- thermal ALD of CuAl2 on Al/Cu-terminated θ-CuAl2(101) from [CuCl]3, then AlI3, then H2, doses: 10 Pa for 2 s then 100 Pa for 10 s then 100 Pa for 10 s, with 5 s purges: a mean-field microkinetic model on optB88-vdW//rev-vdW-DF2 (worse than guessing on published processes) (remark: this model missed its lab check; growth may be false or begin too cold, as the functionals may put it too far downhill; growth from the precursor alone may be false; saturation is unsure, as dense layers rebuild the surface; self-limited growth, off the film's composition) net Al gain per ALD cycle at a substrate temperature of 200 °C 0.00 atoms/nm², net Cu gain per ALD cycle at a substrate temperature of 200 °C 0.33 atoms/nm², net Al gain per ALD cycle at a substrate temperature of 300 °C 0.00 atoms/nm², net Cu gain per ALD cycle at a substrate temperature of 300 °C 8.6 atoms/nm², net Al gain per ALD cycle at a substrate temperature of 400 °C 0.00 atoms/nm², net Cu gain per ALD cycle at a substrate temperature of 400 °C 9.9 atoms/nm²
- thermal ALD of CuAl on Al/Cu-terminated η2-CuAl(001) (axes b < c < a) from Cu(P(CH3)3)(acac), then Al(N(CH3)2)3, then H2, doses: 10 Pa for 2 s then 100 Pa for 10 s then 100 Pa for 10 s, with 5 s purges, acac: acetylacetonate: a mean-field microkinetic model on optB88-vdW//rev-vdW-DF2 (worse than guessing on published processes) (remark: this model missed its lab check; growth from the precursor alone may be false; the model has no sink for the precursor's carbon, so any that stays limits growth; saturation is unsure, as dense layers rebuild the surface; growth, off the film's composition, with solid Al2O3 favoured; the co-reactant alone keeps depositing its own metal; not yet steady) net Al gain per ALD cycle at a substrate temperature of 400 °C 0.52 atoms/nm², net Cu gain per ALD cycle at a substrate temperature of 400 °C 1.1 atoms/nm²